According to PBEsol on HSE06 geometries, the model's 4 N atoms bonded to three Ga and one Si in the Al0.25Ga0.75N in a stack of slab of Al₀.₂₅Ga₀.₇₅N with Si₃N₄-covered polar faces (remark: atoms' shifts narrowly missed their lab check; one small model of the interface) has a ⟨ΔE_B⟩ of N 1s (initial state, zero at the mean line inside the Al₀.₂₅Ga₀.₇₅N) of 0.60 eV, a minimum N 1s binding-energy shift in the initial-state approximation, referenced to the mean line inside the Al₀.₂₅Ga₀.₇₅N of 0.36 eV and a max ΔBE(N 1s), initial state only, vs. the mean line inside the Al₀.₂₅Ga₀.₇₅N of 0.86 eV.
According to PBEsol on r²SCAN geometries, the model's 38 N atoms bonded to six Ta in the electrode in a stack of amorphous Al₂O₃ layer between (001)-oriented TaN electrodes with an additional 4.8 oxygen atoms per square nanometre (remark: atoms' shifts narrowly missed their lab check; one small model of the interface; the stack has a lower, rebuilt form) has a mean N 1s XPS binding-energy shift (initial-state approximation, referenced to the mean line position inside the electrode) of 0.01 eV, a lowest N 1s binding energy shift without final-state screening, with zero at the mean line in the electrode interior of -0.27 eV and a highest initial-state N 1s chemical shift referenced to the mean peak position inside the electrode of 0.26 eV.
According to PBEsol on r²SCAN geometries, the model's 13 N atoms bonded to five Ti and one Zr in the electrode in a stack of MIM structure with a monoclinic ZrO₂(010) dielectric and TiN(001) electrodes (remark: atoms' shifts narrowly missed their lab check; one small model of the interface; the stack has a lower, rebuilt form; the stack's own moments are left out) has a mean N 1s XPS binding-energy shift (initial-state approximation, referenced to the mean line position inside the electrode) of 0.02 eV, a lowest N 1s binding energy shift without final-state screening, with zero at the mean line in the electrode interior of -0.18 eV and a highest initial-state N 1s chemical shift referenced to the mean peak position inside the electrode of 0.22 eV.